Simulation summary

Compound, System, Theory, Remark, Result
"amorphous Si3N4 film surface with NH2 and NH site densities of 4.3 and 4.3 nm⁻², respectively", "reaction N-H* + HfCp(NMe2)3 → N-Hf(C5H5)(NMe2)2* + HNMe2 (HfCp(NMe2)3 = (cyclopentadienyl)tris(dimethylamido)hafnium) at a full inhibitor layer of acetylacetone (enol) (bound by Hacac + NH2* → C5H7O2* + NH3; 3.4 per nm²), supercell area 1.16 nm², p_gas = 10 Pa", transition-state theory on optB88-vdW//r2SCAN+rVV10, "not checked against measurements; from a constrained structure, not a true saddle; its edge-sharing tetrahedra may be unusually reactive; one patch of a glass that a learned potential made; the final products' energy is unknown; the slab has a lower form; with estimated vibrations", "log10 of net reaction events per site per second at 150 °C, disregarding competing reactions -87.8; log10 of net reaction events per site per second at 250 °C, disregarding competing reactions -71.9; log10 of net reaction events per site per second at 350 °C, disregarding competing reactions -61.0"
neutral P atom interacting with a neutral V atom in vacuum, lowest-energy spin-unrestricted solution found, scalar-relativistic LDA, unlike r2SCAN's, N↑ − N↓ at 0.7 Å separation 2; N↑ − N↓ at 0.8 Å separation 0.00; N↑ − N↓ at 0.9 Å separation 2; N↑ − N↓ at 1 Å separation 2; N↑ − N↓ at 1.1 Å separation 2; N↑ − N↓ at 1.2 Å separation 2
an adlayer of CH3C on Ru(10-15), 1.35 nm² cell, RPBE//rev-vdW-DF2, "a forced packing, past saturation", mean energy of formation per adsorbate from CH4(g) and H2(g) at 12.6 per nm² 3.06 eV
neutral Br atom interacting with a neutral Zr atom in vacuum, "lowest state found, E(AB) − E(A) − E(B)", scalar-relativistic ωB97M-V, not checked against measurements, interaction energy at a separation of 0.3 Å 8853.9 eV; interaction energy at a separation of 0.35 Å 5940.3 eV; interaction energy at a separation of 0.4 Å 4123.0 eV; interaction energy at a separation of 0.45 Å 2987.9 eV; interaction energy at a separation of 0.5 Å 2199.2 eV; interaction energy at a separation of 0.6 Å 1171.1 eV
"loss of the cyclo-CCHCHCHCHCH ligand from Mo(cyclo-CCHCHCHCHCH)(C6H6)* to the Mo(110) surface, leaving Mo(C6H6)*", -, harmonic transition-state theory on r2SCAN+rVV10//rev-vdW-DF2, "the same calculation in rev-vdW-DF2 missed its lab check on barriers; the barrier may be too low, as DFT didn't follow the whole path; the barrier may be far too high, as the path may not begin at the reactant's lowest pose", "200 °C forward rate constant, log10(k/s⁻¹) 0.4; 300 °C forward rate constant, log10(k/s⁻¹) 2.7; 400 °C forward rate constant, log10(k/s⁻¹) 4.3; log10 of the reverse rate constant in s⁻¹ at 300 °C, per site at unit coverages 5.6"
pristine tungsten (100) surface, "one impact of a neutral 8 eV He atom, incidence along the surface normal, impact parameter 0.77 Å with respect to first-layer W and 1.23 Å with respect to W at 1.5 Å depth, surface temperature 0 K, depth counted downward from the top host atom", r2SCAN molecular dynamics, "one trajectory, not a mean", depth of the projectile at t = 0.7 fs -3.42 Å; depth of the projectile at t = 4 fs -2.77 Å; depth of the projectile at t = 7.3 fs -2.12 Å; depth of the projectile at t = 10.8 fs -1.47 Å; depth of the projectile at t = 14.6 fs -0.96 Å; depth of the projectile at t = 16 fs -0.92 Å
amorphous InGaO_x (In/Ga = 1/5), "O atom (bonded to 3 Ga; to 1 In and 3 Ga without the defect; 3.47 Å from the defect) at interstitial H (charge +1; as a hydroxyl; nearest metals Ga at 2.3 Å, Ga at 2.4 Å, Ga at 2.5 Å, Ga at 2.8 Å and Ga at 3.4 Å)", DFT-r2SCAN, "such values missed their lab check; a learned potential made the glass; includes a lasting rearrangement of the glass; the sign means little, as η is near 1", ¹⁷O QCC (C_Q) 2.13 MHz; quadrupole asymmetry parameter η 1
gaseous Mo(PF3), name: (trifluorophosphine)molybdenum, ωB97M-V without VV10//ωB97X-D3(BJ), not checked against measurements; a ground state's spin is unsure, isotropic static electronic polarizability 13.3 Å3